Calculated properties

monoclinic In4PAs2Sb (Pm), neutral Sb antisite on the In site (next to 1 As, 1 P and 2 Sb), calculated in a cell of 32 atoms by PBE0 -> net spin moment of the cell 0.000 μB, largest spin moment on one atom 0.000 μB
rhombohedral MgZnO2 (R-3m), neutral vacant Mg site, calculated in a cell of 28 atoms by GGA-PBE -> largest spin moment on one atom 0.192 μB